## reaction Pt(CH2CHCH2)2* + H* → Pt(CH2CHCH2)* + CH3CHCH2* on Si-terminated PtSi(011) (axes b < a < c) precovered with 2.5 H per nm², 1.58 nm² cell
harmonic transition-state theory on r2SCAN+rVV10//rev-vdW-DF2 results
remark: the same calculation in rev-vdW-DF2 missed its lab check on clean surfaces' barriers; the barrier may be too low, as DFT didn't follow the whole path; DFT didn't follow the whole path; may be too fast, as any rise to the separated fragments isn't counted
log10 of the forward rate constant in s⁻¹ (200 °C, per site at unit coverages): -6.9
log10 of the forward rate constant in s⁻¹ (300 °C, per site at unit coverages): -3.4
log10 of the forward rate constant in s⁻¹ (400 °C, per site at unit coverages): -0.9

## Ir(acac)3* -> Ir(CH3C(O)CC(CH3)O)(acac)2* + H* on Ir(111), CO precoverage 3.7 per nm², 1.61 nm² cell, acac: acetylacetonate
harmonic transition-state theory on RPBE//rev-vdW-DF2 results
remark: any barrier to entering the layer is left out; may be too fast, as any rise to the separated fragments isn't counted
log10 of the reaction probability per collision from the gas (300 °C, if the layer doesn't block it): -39.3

## wurtzite GaN (P63mc), Ge on Ga's site next to a vacancy of Ga, net spin 3 μB at charge +1 and 2 μB at charge 0
HISS results
remark: the spin is unsure; such values missed their lab check
relaxation energy (charge +1, from the geometry of charge 0): 0.71 eV
Huang Rhys factor (charge +1, from the geometry of charge 0): 17
effective phonon energy (charge +1, along the +1/0 configuration coordinate): 37 meV
relaxation energy (charge 0, from the geometry of charge +1): 0.72 eV
Huang Rhys factor (charge 0, from the geometry of charge +1): 17
effective phonon energy (charge 0, along the +1/0 configuration coordinate): 39 meV

## Zr diffusion along the Σ5 (310)[001] symmetric tilt grain boundary in fcc Cu
RPBE results
remark: the same calculation in r2SCAN missed its lab check
segregation energy from its most stable site in bulk Cu (negative if bound): -1.40 eV

## zircon-type hafnium orthosilicate, F-Al pair (F_O–Al_Si), charge +1, spin 1/2, about C1 symmetry, nucleus: Hf with 8 O at 2.05 to 2.29 Å, 2.2 Å from the atom with the most spin
hybrid DFT (HSE06) results
remark: the isotropic part lacks core polarization
principal ¹⁷⁷Hf hyperfine value (smallest in size): -13.0 MHz
principal ¹⁷⁷Hf hyperfine value (middle in size): -13.4 MHz
principal ¹⁷⁷Hf hyperfine value (largest in size): -15.5 MHz

## electrically neutral 180° domain boundary in monolayer PbGeS2 (SnS type) whose upper half holds Ge and S and lower half Pb and S, started on a row with a lower metal, two walls per 6 cells
r2SCAN+rVV10 results
remark: not checked against measurements; the wall may be at a saddle, and functionals differ widely
wall energy (negative if stripes are preferred): 70.62 meV/Å
peak polar displacement between the walls as a share of the uniform layer's: 1.03

## RuTi (Pm-3m, no. 221), diffusion of interstitial F, under 1 bar each of HF and H2, as if the solution stayed dilute and no compound formed
r2SCAN + harmonic transition-state theory results
remark: not checked against measurements
log10 of the permeability in atoms/(m s) (100 °C): -37.0
log10 of the permeability in atoms/(m s) (400 °C): -12.7
log10 of the permeability in atoms/(m s) (800 °C): -1.4

## zinc-blende gallium(III) arsenide (F-43m, no. 216), vacancy-Sn pair (V_Ga–Sn_Ga), charge -1, spin 1/2, about C1 symmetry, nucleus: As with 4 Ga at 2.45 to 2.48 Å, 4.07 Å from the atom with the most spin, the higher in isotropic coupling's size of 2 such
r2SCAN on HSE06 geometries results
remark: probably depends on the cell's size; sensitive to the k-mesh; the isotropic part lacks core polarization; in a test radical the isotropic part was over 25% off the all-electron value
isotropic ⁷⁵As hyperfine coupling a: 25.6 MHz
axial ⁷⁵As hyperfine coupling b (A∥ = a + 2b): 18.9 MHz

## AlN(0001) with three NH2 and one NH3 per four surface Al atoms (one adsorbate on each), band of the wag of NH2 bonded to Al (mixed with the torsion of NH3 bonded to Al; torsion of NH2 bonded to Al; the 4th highest in wavenumber of 4 such; 2 modes per cell), 1.0 nm² cell
r2SCAN+rVV10 results
remark: the slab has an unscreened polarization field
share of the named motion in the band: 47 %

## rhombohedral Bi2Te3 (R-3m), Ni on Bi's site, in the growth that favours it most, with chemical potentials relative to the elements of -0.14 eV for Ni and -0.23 eV for Bi
r2SCAN+rVV10 with HSE06 band edges results
remark: not checked against measurements
formation energy with Fermi level at valence band top (charge +1): 1.33 eV
formation energy with Fermi level at valence band top (charge 0): 1.37 eV
formation energy with Fermi level at valence band top (charge -1): 1.48 eV
formation energy with Fermi level at valence band top (charge -2): 2.39 eV
formation energy with Fermi level at valence band top (charge -3): 3.36 eV
formation energy with Fermi level in mid gap: 1.06 eV

## elementary step SiHN(C(CH3)(NCH(CH3)2))(CH(CH3)2)(ads) → SiN(C(CH3)(NCH(CH3)2))(CH(CH3)2)(ads) + H(ads) on NiSi(010) with Ni/Si termination, indexed with axes b < a < c
harmonic transition-state theory on RPBE//rev-vdW-DF2 results
remark: the surface itself rearranges; may include a sideways shift of the top layer, which this method favours
log10 of the backward rate constant in s⁻¹ (300 °C, per site at unit coverages): -4.4

## NbAl3 (niobium trialuminide) (I4/mmm, no. 139), Nb-site Bi (Bi_Nb)
RPBE on r2SCAN geometries results
remark: not checked against measurements
solution energy (against bulk Bi and bulk Nb): 5.52 eV

## amorphous oxide with a metal composition of In:Ga:Zn = 2:3:1, Ga atom (bonded to 5 O at 1.85 to 2.29 Å), defect-free, quenched sample 8
DFT (r2SCAN) results
remark: such values missed their lab check; a learned potential made the glass
quadrupole coupling C_Q of ⁷¹Ga: 25.9 MHz
field-gradient asymmetry η: 0.39

## interstitial N near the interface of SiO2 on Si3N4, 1.1 Å into the amorphous SiO2 from interface 2, bonded to 1 N + 1 Si at charge +1, bonded to 3 Si at charge -3, Fermi level at the VBM of amorphous Si3N4, against N2 molecules
hybrid DFT (HSE06) results
remark: one site in one model; its depth differs with its charge; not checked against measurements
formation energy (charge +1): 2.76 eV

## coherent epitaxial film of Al0.25Ga0.75N on the (0001) surface of GaN, N vacancy (charge +3; 1.0 Å into the Al0.25Ga0.75N from the interface at the Ga face (0001) of GaN; nearest its centre are Ga at 2.4 Å, Ga at 2.4 Å and Ga at 2.4 Å) in a stack
PBEsol on HSE06 geometries results
remark: atoms' shifts narrowly missed their lab check; one small model of the interface; the alloy is an ordered stand-in
initial-state Ga 2p binding-energy shift caused by the defect (mean over 3 atoms 2.4 Å from the defect's centre): 1.92 eV
initial-state Ga 2p binding-energy shift caused by the defect (one atom 2.5 Å from the defect's centre): 1.76 eV
initial-state N 1s binding-energy shift caused by the defect (mean over 3 atoms 3.2 Å from the defect's centre, the 3rd highest in value of 3 sorts there): 1.14 eV
initial-state N 1s binding-energy shift caused by the defect (mean over 6 atoms 3.2 Å from the defect's centre, the 2nd highest in value of 3 sorts there): 1.26 eV
initial-state N 1s binding-energy shift caused by the defect (mean over 3 atoms 3.2 Å from the defect's centre, the highest in value of 3 sorts there): 1.33 eV
initial-state Al 2p binding-energy shift caused by the defect (one atom 3.2 Å from the defect's centre): 1.18 eV

## one Br guest atom on free-standing monolayer h-BN containing a four-atom pore (one N site and its three neighbours) whose 6 rim atoms each bear one H, at its deepest site
HSE06-D3(BJ) on r2SCAN+rVV10 geometries results
net spin moment: 1 μB
calculated gap between the filled and empty levels at Γ (in a periodic sheet of 74 atoms): 1.30 eV